Computed values

| formula | space group | system | method | remark | ΔEf [eV] |
|---|---|---|---|---|---|
| BaYAgSSe2 | Cmcm | neutral Y_{Ba}, 36-atom cell, from the pure elements | DFT (PBEsol) | - | 1.85 |
| Au12CuIn3 | Amm2 | neutral N_{i}, 32-atom cell, from the pure elements | vdW-DF3-opt1 | doubtful: it includes the strain energy of another functional's geometry | 2.49 |
| La2PtGa | P21/m | neutral N interstitial, 32-atom cell, from the pure elements | SevenNet-l3i5 (machine-learned potential) | - | -1.76 |
| AgBGeO4 | I-4 | neutral V_{Ag}, 28-atom cell, from the pure elements | PBEsol+D3(BJ) | doubtful: it includes the strain energy of another functional's geometry | 0.46 |
| BaAlBO3F2 | P63/m | neutral V_{O}, 48-atom cell, from the pure elements | HSE06 hybrid DFT | doubtful: it includes the strain energy of another functional's geometry | 6.33 |
| HfTiN | P3m1 | neutral Ti_{i}, 27-atom cell, from the pure elements | PET-MAD-S 1.6 (machine-learned potential) | - | 4.74 |
| Sc3MnAl3Si2 | P31m | neutral Si-on-Al antisite, 27-atom cell, from the pure elements | DFT-LDA | not the ground state; doubtful: it includes the strain energy of another functional's geometry | -0.16 |
| InCr3VTe8 | R3m | neutral v_{Te} (next to 3 Cr), 26-atom cell, from the pure elements | DFT (PBEsol) | - | 2.10 |
| Sr3YIr8 | Cm | neutral He_{i}, 36-atom cell, from the pure elements | MS-PBEl | doubtful: it includes the strain energy of another functional's geometry | 2.78 |
| ordered Ga0.4Al0.6P0.2As0.8 | R3m | neutral V_{As} (site 4 of 4), 70-atom cell, from the pure elements | PET-OMat-S (machine-learned potential) | - | 3.39 |
| ordered In0.375Ga0.25Al0.375P | Pm | neutral O_{i}, 32-atom cell, from the pure elements | r2SCAN meta-GGA | - | -2.09 |
| Sc3GaAl2N6 | P-3m1 | neutral Al-on-Ga antisite, 48-atom cell, from the pure elements | HSE06 hybrid DFT | doubtful: it includes the strain energy of another functional's geometry | -2.31 |